Calculated properties

formula; space group; method; result
Pr3 Sb5 Ti1; #193; r2SCAN+rVV10; "400–700 nm absorption cross section per volume of a sphere in water in the small-particle limit 13 μm²/μm³; 700–1350 nm absorption cross section per volume of a sphere in water in the small-particle limit 4.5 μm²/μm³"
Ba2 Cu3 Ho1 O6; #123; r2SCAN+U; "main component Vzz of the EFG tensor at Ba 14.4 ×10²¹ V/m²; quadrupole asymmetry parameter for barium 0.00; absolute value of the nuclear quadrupole coupling constant of barium 82.2 MHz; highest zero-field quadrupole resonance frequency of the Ba nuclei 41.1 MHz"
Ag1 Eu1 O4 Ti1; #57; DFT-r2SCAN; electronic density of states at the Fermi level N(EF) 0.044 per eV per atom
Ba1 Ge6 Rh3; #63; DFT-r2SCAN; "ε2 at 3 eV excluding the intraband (Drude) term 15; ε2 at 5 eV excluding the intraband (Drude) term 11"
Al1 As1 Ru2; #123; DFT-r2SCAN; "R at λ = 450 nm 58 %; R at λ = 550 nm 51 %; R at λ = 633 nm 49 %; R at λ = 650 nm 49 %"
Br8 Pa1 Pb2; #12; r2SCAN+rVV10 shifted to the HSE06 gap; "direct-transition absorption onset at α = 1 × 10⁴ cm⁻¹ 4.16 eV; calculated absorption edge offset above Eg 1.17 eV; direct-transition absorption onset at α = 10 × 10⁴ cm⁻¹ 5.50 eV; direct absorption coefficient at 589 nm 0.00 per μm; ideal solar cell efficiency for a 0.5 μm thick absorber with direct absorption only 0.5 %"
Pa2AsON; P3m1; DFT-r2SCAN; "L* 70; CIE a* -10; b* coordinate in CIELAB colour space 5; CIELAB chroma 11"
F4 Mn1 Sr1; #88; r2SCAN+U; total magnetic moment per atom 0.00 μB per atom
Mn3Fe9Co; P1; DFT-r2SCAN; calculated energy band gap 0.00 eV
B2 O6 Sr2 V1; #166; r2SCAN+U; average spin moment ms per V site including the moments it induces 3 μ_B
Au2 Hg1 Te2; #12; r2SCAN+rVV10; "a-axis hole effective mass 0.057 m_0; mh* (⊥ ab plane) 1.1 m_0; hole effective mass along b 1.4 m_0"
Al8 Mg1 Sr3; #160; DFT-r2SCAN; bulk elastic modulus 54 GPa
Mg1 Ni2 Si1; #62; DFT-r2SCAN; "mean Bader atomic volume of magnesium 5.6 Å^3; mean Bader atomic volume of nickel 15.9 Å^3; mean Bader atomic volume of silicon 14.9 Å^3"
Au3 Ca2 In6; #189; DFT-r2SCAN; "mean net atomic charge of Ca from Bader analysis 1.48 e; mean net atomic charge of Au from Bader analysis -1.27 e; mean net atomic charge of In from Bader analysis 0.14 e"
O6 Rh1 Sr2 Y1; #225; DFT-r2SCAN; total magnetic moment per atom 0.20 μB per atom
C13H18N2O4; #2; r2SCAN+rVV10; "H–O nearest-neighbor distance 0.97 angstrom; H–N nearest-neighbor distance 1.02 angstrom; C–H nearest-neighbor distance 1.08 angstrom; C–O nearest-neighbor distance 1.26 angstrom; C–N nearest-neighbor distance 1.33 angstrom; shortest C–C distance 1.36 angstrom"